Tl3VSe4 (I-43m, cubic) by r²SCAN+rVV10 => change of the mean refractive index with pressure 79.08 10⁻³ per GPa, largest stress-optic coefficient 50.7 per TPa, largest acousto-optic figure of merit for longitudinal sound 362.7 10⁻¹⁵ s³/kg, largest Brillouin figure n⁷p²/ρv 3935.4 10⁻⁹ m² s/kg
Sc2NBr2 (P-3m1, trigonal) by r²SCAN+rVV10, from the optical spectrum => plasma energy of the free electrons 3.07 eV
SrZnPF (P4/nmm, tetragonal) by r2SCAN => formation energy -2.12 eV/atom
ThCO4 (I41/amd, tetragonal) by Slack's formula on r²SCAN's elastic constants => lattice thermal conductivity at 300 K by Slack's formula 2.0 W/(m K)
Mg2RhH6 (I4/m, tetragonal) by r2SCAN => theoretical band gap 0.00 eV
BiNbSe2 (P-6m2, hexagonal) by r²SCAN+rVV10 => density 8.34 g/cm³, energy above competing phases 97 meV/atom, cohesive energy 4.34 eV/atom, states at Fermi level 0.46 per eV per atom
LiSrN (Pnma, orthorhombic) by r²SCAN+rVV10 => static dielectric constant 13.0
MgTi5Sb2O16 (Cmmm, orthorhombic) by r2SCAN => theoretical band gap 2.28 eV
CuAlGeTe4 (I-4, tetragonal) by r²SCAN+rVV10 => share of the heat-carrying phonons' scattering that is by four-phonon collisions at 300 K by the Boltzmann equation in r2SCAN 9 %, lattice thermal conductivity in its best direction at 300 K by the Boltzmann equation in r2SCAN 5.62 W/(m K)
LuOBr (P4/nmm, tetragonal) by vdW-DF3-opt2 => formation energy -2.97 eV/atom
Cd(SeCN)2 (C2/m, monoclinic) by HSE06 => theoretical least direct gap 3.89 eV
OsSbTe (P21/c, monoclinic) by r²SCAN, of the electrons alone, at long wavelengths => birefringence 0.273, refractive index 4.160